[TASK] ordered Ge0.5Si0.5C in #115: calculated excess of the least direct gap over the band gap in TASK = 0.39 eV
[DD-r2SCANH with spin-orbit coupling] AgAlTe2 in #115: calculated band gap = 1.56 eV [observed: AgAlTe2 (I-42d): band gap = 2.27 eV]